Calculated properties

| compound | space group | method | result | experiment |
|---|---|---|---|---|
| TlAgHgTe2 | #62 | r²SCAN | density 8.26 g/cm^3; formation energy with respect to competing phases 14 meV per atom; crystal binding energy relative to isolated atoms 2.21 eV per atom | - |
| lithium indate | #141 | r2SCAN+rVV10 | density 5.94 g/cm^3; formation energy with respect to competing phases -44 meV per atom; crystal binding energy relative to isolated atoms 4.49 eV per atom | - |
| Ga2Al4O9 | #165 | r²SCAN | density 4.88 g/cm^3; formation energy with respect to competing phases 14 meV per atom; crystal binding energy relative to isolated atoms 5.91 eV per atom | - |
| ZnBe2(BO3)2 | #2 | r2SCAN+rVV10 | density 3.65 g/cm^3; formation energy with respect to competing phases 57 meV per atom; crystal binding energy relative to isolated atoms 6.12 eV per atom | - |
| CaNbO3(OH) | #4 | PBEsol | density 4.13 g/cm^3 | - |
| RbSbSiO5 | Pna21 | r²SCAN | density 4.52 g/cm^3; formation energy with respect to competing phases -59 meV per atom; crystal binding energy relative to isolated atoms 5.06 eV per atom | - |
| β-manganous sulfide | - | r2SCAN+rVV10 | density 3.45 g/cm^3; formation energy with respect to competing phases -66 meV per atom; crystal binding energy relative to isolated atoms 4.37 eV per atom | density 3.3 g/cm³ (β); MnS (Fm-3m): cohesive energy 185 kcal/mol (six-coordinate structure) |
| BeTi2N3 | #186 | r2SCAN+rVV10 | density 4.49 g/cm^3; crystal binding energy relative to isolated atoms 6.33 eV per atom; density of states at the Fermi energy 0.24 per eV per atom | - |